crystal  case  method  remark  result
MoCl5 adsorbed on 4H-SiC(0001), with one OH on each top Si atom  coverage 1.02 per nm², intact  rev-vdW-DF2//r2SCAN+rVV10  not checked against measurements; the gap nearly closes, so it's sensitive to the cell and method; an idealized termination  adsorption energy (negative if bound) -0.39 eV
HNMe2 adsorbed on TiN(111), with a full layer of O in the places of the next N  adsorbed without dissociation, 1.08/nm²  vdW-DF2  not checked against measurements; an idealized termination; a bond of the surface opens  adsorption energy (negative if bound) -1.47 eV
AsH3 on Si(111) terminated by one CH3 group per surface Si atom  adsorbed without dissociation, 0.87/nm²  r2SCAN+rVV10  not checked against measurements  adsorption energy (negative if bound) -0.15 eV
acetylacetone (enol) adsorbed on hydroxylated bixbyite Y2O3(111), with 3.1 bridging OH per nm²  adsorbed without dissociation, 0.52/nm²  r2SCAN+rVV10  not checked against measurements; at best metastable, as a reacted form is lower in r2SCAN+rVV10  adsorption energy (negative if bound) -1.61 eV
CH3CH2CH3 adsorbed on Si-terminated ZrSi2(021) (axes c < a < b)  -  r2SCAN+rVV10//rev-vdW-DF2  the same calculation in rev-vdW-DF2 missed its lab check  adsorption energy E_ads (negative = bound) -0.31 eV; reaction energy of formation from gaseous CH4 and gaseous H2 1.20 eV
SiF4 adsorbate on a tetragonal MoSi2(112) slab with Si termination and a pre-existing F adlayer of 14.5 atoms nm⁻²  slab area 1.24 × 10⁻¹⁴ cm² per cell  rev-vdW-DF2  this method missed its lab check on clean surfaces; the surface itself rearranges; the layer rearranges into a lower form than its reference; the layer has a lower arrangement that the search missed; may include a further rebuilding of the surface  adsorption energy E_ads (negative = bound) -0.33 eV; adsorption energy difference from the bare surface (positive if weaker) -0.11 eV
atomic O adsorbed on amorphous HfO2 with 6.7 F per nm²  adsorbate density 0.84 nm^-2  RPBE-D3//r2SCAN+rVV10  not checked against measurements; one small patch, and a learned potential made the glass; the surface is metastable, as it has a lower form; a bond of the surface opens  adsorption energy (negative if bound) -2.22 eV; E_ads (vs. ½ O2) 0.67 eV
CO on fluorinated α-Al2O3(0001) with 15.3 bridging F/nm²  adsorbed without dissociation, 0.73/nm²  ωB97M-V//r2SCAN+rVV10  not checked against measurements  adsorption energy (negative if bound) -0.11 eV
acetic acid adsorbed on fluorinated rutile SnO2(110), with 4.7 terminal F and 4.7 bridging F per nm²  adsorbed without dissociation, 0.78/nm²  r2SCAN+rVV10  not checked against measurements; depends on the slab's thickness  adsorption energy (negative if bound) -0.97 eV
HBr adsorbed on amorphous Si3N4 with 4.3 NH2 and 4.3 NH per nm²  adsorbed without dissociation, 0.86/nm²  r2SCAN+rVV10  not checked against measurements; one small patch, and a learned potential made the glass; the surface is metastable, as it has a lower form; at best metastable, as a reacted form is lower in r2SCAN+rVV10  adsorption energy (negative if bound) -0.33 eV
PF3/Pt(111)  -  RPBE//rev-vdW-DF2  the same calculation in rev-vdW-DF2 missed its lab check  adsorption energy E_ads (negative = bound) -1.08 eV; formation energy relative to HF(g), PH3(g) and H2(g) -2.09 eV
H2 adsorbed on Rh(111) precovered with 2.5 (EtCp) per nm²  1.57 nm² cell  RPBE//rev-vdW-DF2  the same calculation in rev-vdW-DF2 missed its lab check on clean surfaces; an adsorbed state may be short-lived; it may split as it lands  adsorption energy E_ads (negative = bound) 0.11 eV
OH adsorbed on a free monolayer of MoS2  coverage 0.72 per nm², intact  RPBE-D3//r2SCAN+rVV10  not checked against measurements  adsorption energy (negative if bound) -0.53 eV
Zn(C2H5)(acac)/Cu(111)  acac: acetylacetonate  optB88-vdW//rev-vdW-DF2  the same calculation in rev-vdW-DF2 missed its lab check  adsorption energy E_ads (negative = bound) -1.37 eV; formation energy taking Zn(s), CH4(g), H2O(g) and H2(g) as the reference states 5.41 eV
SiI3CH2CHCH2* on Co/Si-terminated CoSi(100)  -  rev-vdW-DF2  this method missed its lab check  adsorption energy E_ads (negative = bound) -2.40 eV; ΔE_f [CH4(g)/SiH4(g)/HI(g)/H2(g) reference] -1.60 eV
WCl5 on clean NiAl(110)  adsorbed without dissociation, 1.08/nm²  r2SCAN+rVV10  this method missed its lab check  adsorption energy (negative if bound) -2.80 eV
single-atom Cl adsorbate on the mixed Al+Sc termination of Al3Sc(111)  -  r2SCAN+rVV10//rev-vdW-DF2  the same calculation in rev-vdW-DF2 missed its lab check  adsorption energy E_ads (negative = bound) -4.07 eV; reaction energy of formation from gaseous HCl and gaseous H2 -1.80 eV
SiBr3CH3/Mo(110)  -  r2SCAN+rVV10//rev-vdW-DF2  the same calculation in rev-vdW-DF2 missed its lab check  adsorption energy E_ads (negative = bound) -1.11 eV; ΔE_f [CH4(g)/SiH4(g)/HBr(g)/H2(g) reference] -3.46 eV
W(CH3)6 on tetragonal WSi2(112) with Si termination  -  rev-vdW-DF2  this method missed its lab check  adsorption energy E_ads (negative = bound) -0.59 eV; E_f [reference phases: W(s), CH4(g), H2(g)] 6.65 eV
CH3I adsorbed on the nitrogen-terminated (10-11) face of epsilon-phase TaN  -  RPBE//rev-vdW-DF2  the same calculation in rev-vdW-DF2 missed its lab check  adsorption energy E_ads (negative = bound) -0.77 eV; formation energy relative to CH4(g), HI(g) and H2(g) -0.04 eV
TaF5 on hydroxylated monoclinic ZrO2(-111) with 4.5 bridging OH per nm²  adsorbed without dissociation, 0.75/nm²  RPBE-D3//r2SCAN+rVV10  not checked against measurements; counts from the monomer, though the vapour can be largely dimers; a bond of the surface opens  adsorption energy (negative if bound) -2.59 eV
Fe(CO)5 adsorbed on α-cristobalite SiO2(101) with 4.9 single silanols per nm²  coverage 0.61 per nm², intact  HSE06-D3//r2SCAN+rVV10  the same calculation in r2SCAN+rVV10 missed its lab check  adsorption energy (negative if bound) -0.58 eV
HfCp2Cl2 adsorbed on Ru(0001), with a quarter layer of O in hcp hollows (2×2)  adsorbed without dissociation, 0.99/nm²  vdW-DF2  not checked against measurements  adsorption energy (negative if bound) -1.36 eV
Si2Cl6* on Si/Ti-terminated Ti5Si3(0001)  -  optB88-vdW//rev-vdW-DF2  the same calculation in rev-vdW-DF2 missed its lab check; the program warned about an electronic state; some starts fell apart, so it may be short-lived  adsorption energy E_ads (negative = bound) -1.22 eV; formation energy relative to HCl(g), SiH4(g) and H2(g) -6.14 eV